First-principles data

Q: What does LDA give for a (1 0 0)-oriented Ga2BAs2Sb surface (space group Imm2, orthorhombic) (slab thickness = 3.9 Å)?
A: The VBM depth below vacuum is 5.33 eV.

Q: What does r²SCAN give for AuCa2Sr (space group Pnma, orthorhombic)?
A: The enthalpy of formation is -0.48 eV per atom.